Calculations on orthorhombic Ba2AgAu2 in Immm, no. 71 with r2SCAN yield a L* of 78, an a* coordinate in CIELAB color space of 0.00, a CIELAB yellow-blue coordinate b* of 7 and a metric chroma C*ab of 7.

Calculations on rhombohedral CaNi2Si in R-3m, no. 166 with r2SCAN yield a L* of 72, an a* coordinate in CIELAB color space of 9, a CIELAB yellow-blue coordinate b* of -4 and a metric chroma C*ab of 10.

Calculations on Au5In2Ge in P1 with r2SCAN yield a L* of 90, an a* coordinate in CIELAB color space of 0.00, a CIELAB yellow-blue coordinate b* of 4 and a metric chroma C*ab of 4.

Calculations on tetragonal TaIr5Al4 in P4/mmm, no. 123 with r2SCAN yield a L* of 74, an a* coordinate in CIELAB color space of 3, a CIELAB yellow-blue coordinate b* of 6 and a metric chroma C*ab of 7.

With r2SCAN, we obtain for tetragonal PrGa2Al2 in I4/mmm, no. 139 a L* of 82, an a* coordinate in CIELAB color space of 0.00, a CIELAB yellow-blue coordinate b* of 1 and a metric chroma C*ab of 1.

Calculations on orthorhombic Ti4RhN2 in Cmcm, no. 63 with r2SCAN yield a L* of 77, an a* coordinate in CIELAB color space of 3, a CIELAB yellow-blue coordinate b* of 5 and a metric chroma C*ab of 6.

With r2SCAN, we obtain for tetragonal Y4Ru3Au in P4/mmm, no. 123 a L* of 75, an a* coordinate in CIELAB color space of 6, a CIELAB yellow-blue coordinate b* of 6 and a metric chroma C*ab of 8.

With r2SCAN, we obtain for hexagonal YV6Sn2Ge4 in P6/mmm, no. 191 a L* of 75, an a* coordinate in CIELAB color space of 1, a CIELAB yellow-blue coordinate b* of 6 and a metric chroma C*ab of 6.